First-principles data

compound & space group & system & method & remark & result \\
\hline
TaB2 & P6/mmm & interstitial Al & PBEsol on r2SCAN geometries & not checked against measurements; it pushes an atom of B off its site & solution energy (against bulk Al) 8.35 eV \\
Hf & P63/mmc & interstitial N, most stable site, N next to 6 Hf, N taken from N2 gas & r2SCAN+rVV10 on rescaled r2SCAN geometries & the same calculation in r2SCAN missed its lab check on heats of solution & solution energy (without zero-point energy) -4.46 eV; solution energy (with zero-point energy from r2SCAN) -4.44 eV \\
organosilica glass (SiCOH) with Si:CH3 = 3:1 (model composition Si30C10O55H30) & - & one Ne atom, guest in the most stable position of one cell, its centre 2.57 Å from the nearest atom of the empty glass, nearest guest–host pair Ne–H at 2.65 Å & rev-vdW-DF2 on r2SCAN+rVV10 geometries & not checked against measurements; the glass is a bond-switching model & solution energy (from the free gas, negative if bound) -0.06 eV \\
an extra Cu atom in amorphous Zr41Si11N48 & - & relaxed from the largest voids, mean over sites & PBEsol on r2SCAN geometries & not checked against measurements; a learned potential made the glass & solution energy (against bulk Cu) 0.44 eV \\
trinickel aluminide (Ni3Al) & Pm-3m, #221 & B at a vacancy trap on the Ni sublattice, B next to 5 Ni, including the vacancy's formation, B taken from α-rhombohedral B, removed Ni referred to the pure element & RPBE on rescaled r2SCAN geometries & not checked against measurements; run without spin, though r2SCAN would give the crystal moments & solution energy (without zero-point energy) 0.38 eV \\
titanium nitride (TiN) & Fm-3m, #225 & B at a vacancy trap on the N sublattice, vacancy creation plus B insertion beside 6 Ti, B2H6 dissociating to supply B and give off H2, removed N at the pure element's chemical potential & PBEsol on rescaled r2SCAN geometries & not checked against measurements & solution energy (without zero-point energy) 2.84 eV; solution energy (with zero-point energy from r2SCAN) 2.54 eV \\
p-OSG (SiCOH) with 2 CH3 per 3 Si (cell composition Si27C18O45H54) & - & one H2O molecule, guest in the most stable position of one cell, its centre 2.34 Å from the nearest atom of the empty glass, nearest guest–host pair H–O at 1.99 Å & rev-vdW-DF2 on r2SCAN+rVV10 geometries & not checked against measurements; the glass is a bond-switching model & solution energy (from the free gas, negative if bound) -0.45 eV \\
an extra Co atom in amorphous Si2N2O & - & charge 0, mean over cells' lowest sites & PBEsol on r2SCAN geometries & not checked against measurements; a learned potential made the glass; the guest binds to a flaw of the glass in some cells; the glass settled further in some cells; this method may prefer other sites & solution energy (against bulk Co) 2.24 eV; solution energy (against a free Co atom) -3.58 eV \\
Ta2N & P-31m & interstitial Cl, most stable site, Cl taken from HCl with release of H2 & PBEsol on rescaled r2SCAN geometries & not checked against measurements; the lowest interstitial has a host atom off its site, which may take a high barrier to reach & solution energy (without zero-point energy) 5.85 eV; solution energy (with zero-point energy from r2SCAN) 5.87 eV \\
TaN & P-6m2 & interstitial Ag & DFT (r2SCAN) & not checked against measurements; a lower, disordered structure isn't counted; it pushes an atom of N off its site & solution energy (against bulk Ag) 14.58 eV \\
scandium trialuminide (Al3Sc) & Pm-3m, #221 & substitutional Co impurity at the Sc site, rich limits from the elemental reference phases or the onset of spontaneous vacancy formation, neglecting secondary compound phases & optB86b-vdW on r2SCAN geometries & not checked against measurements & solution energy (Al-rich, Co from bulk Co) 0.26 eV; solution energy (Sc-rich, Co from bulk Co) 2.18 eV \\
a-SiO2 (low density) containing one interstitial Cu atom & - & net charge 0, mean of per-cell minimum-energy sites & DD-PBE0 on r2SCAN geometries & not checked against measurements; the glass is a bond-switching model & solution energy (against a free Cu atom) 0.50 eV \\
non-crystalline SiO2 with 1 mol of OH per 6 mol of Si (simulation cell Si36O75H6) & - & one CH4 molecule, guest in the most stable position of one cell, its centre 3 Å from the nearest atom of the empty glass, nearest guest–host pair H–O at 2.53 Å & r2SCAN on r2SCAN+rVV10 geometries & not checked against measurements; the glass is a bond-switching model & solution energy (from the free gas, negative if bound) -0.01 eV \\
iridium monosilicide (IrSi) & Pnma, #62 & N at a vacancy trap on the Ir sublattice, N coordination: 3 Si + 1 Ir, incl. E_f of the Ir vacancy, μ_N from N2(g), μ_Ir from elemental Ir & PBEsol on rescaled r2SCAN geometries & not checked against measurements & solution energy (without zero-point energy) 1.68 eV; solution energy (with zero-point energy from r2SCAN) 1.71 eV \\
hydrogenated amorphous silicon carbide (SiC:H) with 42% H (modelled as Si40C44H60) & - & one NH3 molecule, at one cell's lowest site, centred 2.42 Å from the nearest atom of the undisturbed glass, closest contact H to H 1.77 Å & PBE0-D3(BJ) on r2SCAN+rVV10 geometries & not checked against measurements; the glass is a bond-switching model & solution energy (from the free gas, negative if bound) -0.36 eV \\
extra Bi atom in organosilicate glass (SiCOH) with one methyl group to each Si & - & charge q = -1, EF − E_VBM = Eg/2, mean of the per-cell minimum-energy sites & r2SCAN+rVV10 on r2SCAN geometries & not checked against measurements; the glass is a bond-switching model & solution energy (against bulk Bi) 3.84 eV; solution energy (against a free Bi atom) 1.29 eV \\